* isolated neutral P–I atom pair, lowest electronic state found, spin-unrestricted: scalar-relativistic Hartree-Fock (remark: unlike r2SCAN's) net unpaired electron count at an internuclear distance of 0.4 Å 2, net unpaired electron count at an internuclear distance of 0.45 Å 4
* an isolated pair of neutral Rb and Sr atoms, lowest electronic state found: scalar-relativistic r²SCAN highest occupied one-electron energy level at an internuclear separation of 1.3 Å -3.35 eV, highest occupied one-electron energy level at an internuclear separation of 1.4 Å -2.64 eV, highest occupied one-electron energy level at an internuclear separation of 1.5 Å -2.23 eV, highest occupied one-electron energy level at an internuclear separation of 1.6 Å -1.97 eV, highest occupied one-electron energy level at an internuclear separation of 1.8 Å -1.74 eV, highest occupied one-electron energy level at an internuclear separation of 2 Å -1.89 eV